First-principles data

Task: estimate the r2SCAN shifted to the HSE06 gap result for NbAlBa2S6 (R-3m, rhombohedral).
Answer: long-wavelength limit of the optical refractive index n_∞ 3.11, high-frequency dielectric constant ε_∞ 9.70, index of refraction at 589 nm 4.23, static electronic birefringence 0.225, double refraction for 589 nm light 0.068 and optical absorption edge at 1 μm⁻¹ (direct transitions only) 1.42 eV

Task: estimate the r²SCAN result for SnNiSr (C2/m, monoclinic).
Answer: formation energy per atom -0.48 eV/atom

Q: What does r²SCAN give for KScH2As2O8 (C2/c)?
A: The m_e* (4° from [101]) is 0.50 m0, the electron effective mass along [010] is 0.65 m0 and the m_e* (10° from [10−1]) is 0.67 m0.

Q: What does r2SCAN shifted to the HSE06 gap give for Na5MoO4N (Cmcm)?
A: The optical absorption edge at 1 μm⁻¹ (direct transitions only) is 4.21 eV, the theoretical E_onset − E_g is 0.12 eV, the optical absorption edge at 10 μm⁻¹ (direct transitions only) is 4.36 eV, the α at 589 nm (direct transitions only) is 0.00 per μm and the ideal solar cell efficiency for a 0.5 μm thick absorber with direct absorption only is 0.0 %.